DFT results

Q: What does ωB97X-D3(BJ) give for the gas-phase abstraction from the vanadium complex V(N(CH₃)₂)4 by OH, yielding V(CH₃NCH₂)(N(CH₃)₂)3 and H₂O?
A: The distance between the newly bonded O and H atoms in the second product is 0.96 Å, the O–H Mayer bond order in the second product (new bond) is 1.00 and the Hirshfeld charge at the O center of the second product is -0.33 e.